Computed values

| formula | symmetry | system | functional | remark | theoretical largest energy gap near the Fermi level [eV] | theoretical ε(lowest unoccupied) − ε(highest occupied) [eV] | measured |
|---|---|---|---|---|---|---|---|
| trigonal Si3Ge2Sn | P3m1 | - | hybrid DFT (HSE06) | - | 0.854 | 0.854 | - |
| monoclinic La2O2S | C2/m | at a (10-10) biaxial strain of +1.2% | HSE06@PBE | - | 4.468 | 4.468 | - |
| Pd3P2S8 | P-3m1 | Sn substituting for P, 1 in 4 | DFT (PBE) | doubtful: the moment doesn't fit the electron count, so bands are partly filled on this k-mesh | 1.146 | 0.000 | undoped Pd3P2S8 (trigonal, P-3m1): optical gap 2.2 eV (approximate) |
| tetragonal HfZrSiGeO8 | I-4m2 | neutral O monovacancy (next to 1 Ge), 36 atoms per supercell | RPBE | - | 3.270 | 3.270 | - |